Calculated properties

formula; space group; case; method; remark; result
scandium carbodiimide; R-3c, no. 167; -; HSE06; -; magnetic moment 0.00 μB per atom
CaCdSeS; P3m1; -; Boltzmann equation in r2SCAN+rVV10; -; "share of the lattice thermal conductivity that is tunnelling between modes at 300 K by the Boltzmann equation in r2SCAN 2.98 %; ratio of the best direction's lattice thermal conductivity to the worst's at 300 K by the Boltzmann equation in r2SCAN 1.46; lattice thermal conductivity in its worst direction at 300 K by the Boltzmann equation in r2SCAN 2.71 W/(m K); mean width of the phonons, as a share of their frequency, at 300 K by the Boltzmann equation in r2SCAN 3.31 %; mean lattice thermal conductivity at 300 K by the Boltzmann equation in r2SCAN 3.55 W/(m K)"
Ba3Ir; P63/mcm; -; r2SCAN; with spin-orbit coupling; energy above competing phases 40 meV/atom
Mg3CdS4; Pmn2_1, no. 31; temperature: 300; Boltzmann equation in the hybrid HSE06; -; "mean lattice thermal conductivity at 300 K by the Boltzmann equation in HSE06 9.20 W/(m K); lattice thermal conductivity in its worst direction at 300 K by the Boltzmann equation in HSE06 8.32 W/(m K); ratio of the best direction's lattice thermal conductivity to the worst's at 300 K by the Boltzmann equation in HSE06 1.16; mean width of the phonons, as a share of their frequency, at 300 K by the Boltzmann equation in HSE06 1.00 %; share of the lattice thermal conductivity that is tunnelling between modes at 300 K by the Boltzmann equation in HSE06 2.14 %"
gallium arsenide; -; -; HSE06; -; "complexity factor of the holes in HSE06 2.0; hole mass in HSE06, in the lightest direction 0.38 mₑ; hole mass in HSE06, in the heaviest direction 0.38 mₑ; least vertical distance from the holes' band to the next, near its edge, in HSE06 0.00 eV; assured complexity factor of the holes in HSE06 2.0; assured density-of-states mass of the holes in HSE06 0.60 mₑ"
Ba4In2Te2Se5; P4/mbm, no. 127; -; HSE06; -; calculated least direct gap 2.75 eV
magnesium silver antimonide; F-43m, no. 216; -; r2SCAN; -; "density 6.12 g/cm³; energy above competing phases 20 meV/atom; cohesive energy 2.64 eV/atom; states at Fermi level 0.13 per eV per atom"
NaAgPdSe2; Cmc2_1, no. 36; -; r2SCAN+rVV10; -; "shear modulus 16 GPa; Young's modulus 43 GPa"